[r2SCAN+SOC] Pd8Te (space group I4/mmm): near-Fermi-level density of states (DOS, window half-width ≈ 0.2 eV) = 0.971 states/eV per atom
[r2SCAN+SOC] AgAl (space group Pm): near-Fermi-level density of states (DOS, window half-width ≈ 0.2 eV) = 0.269 states/eV per atom
[r²SCAN] platinum ditelluride (space group P-3m1): near-Fermi-level density of states (DOS, window half-width ≈ 0.2 eV) = 0.377 states/eV per atom, average Fermi velocity = 5.079 10⁵ m/s
[SG4] MgSc2Sn (space group P4/mmm): near-Fermi-level density of states (DOS, window half-width ≈ 0.2 eV) = 1.075 states/eV per atom, average Fermi velocity = 2.639 10⁵ m/s, GH = 41.22 GPa, polycrystalline Young's modulus (Hill) = 102.8 GPa, stiffness matrix element C11 = 117.5 GPa, stiffness matrix element C12 = 26.98 GPa
[MS-PBEl] 1T-titanium disulphide, +3.6% shear strain between [1-100] and [11-20]: near-Fermi-level density of states (DOS, window half-width ≈ 0.2 eV) = 0.059 states/eV per atom
[r²SCAN] HgAl2PbCl4 (space group C2/m): near-Fermi-level density of states (DOS, window half-width ≈ 0.2 eV) = 0.186 states/eV per atom
[PBEsol] Ti3ZrRu4 (space group Pmmm), on the lattice of Ti3NbRu4: near-Fermi-level density of states (DOS, window half-width ≈ 0.2 eV) = 0.278 states/eV per atom
[HSE06] AuInBi (space group P63mc): near-Fermi-level density of states (DOS, window half-width ≈ 0.2 eV) = 0.393 states/eV per atom, GH = 12.26 GPa, polycrystalline Young's modulus (Hill) = 34.38 GPa, stiffness matrix element C11 = 83.20 GPa, stiffness matrix element C12 = 55.17 GPa, stiffness matrix element C13 = 48.19 GPa
[r²SCAN] Zr3Sn (space group Pmmn): near-Fermi-level density of states (DOS, window half-width ≈ 0.2 eV) = 0.770 states/eV per atom
[r²SCAN] δ-AuSn, -0.5% uniaxial strain along [0001]: near-Fermi-level density of states (DOS, window half-width ≈ 0.2 eV) = 0.314 states/eV per atom, average Fermi velocity = 12.06 10⁵ m/s
[HSE06] Rh3In4 (space group Cmmm): near-Fermi-level density of states (DOS, window half-width ≈ 0.2 eV) = 0.353 states/eV per atom
[HSE06] Cu3Au-type TiIr3, +1% biaxial strain in the (001) plane: near-Fermi-level density of states (DOS, window half-width ≈ 0.2 eV) = 0.499 states/eV per atom, average Fermi velocity = 5.636 10⁵ m/s, ΔE vs. the undeformed cell = 4.721 meV atom⁻¹, average in-plane stress (σxx + σyy)/2 (tensile > 0) = 5.340 GPa
[OFR2] Ti2WC2 (space group R3m): near-Fermi-level density of states (DOS, window half-width ≈ 0.2 eV) = 0.251 states/eV per atom
[r2SCAN+rVV10] Ti2Bi (space group I4/mmm): near-Fermi-level density of states (DOS, window half-width ≈ 0.2 eV) = 1.045 states/eV per atom
[r2SCAN+SOC] Ga3AlBSb5 (space group R3m): near-Fermi-level density of states (DOS, window half-width ≈ 0.2 eV) = 0.020 states/eV per atom
[HSE06] ScRh2Si2 (space group I4/mmm): near-Fermi-level density of states (DOS, window half-width ≈ 0.2 eV) = 0.333 states/eV per atom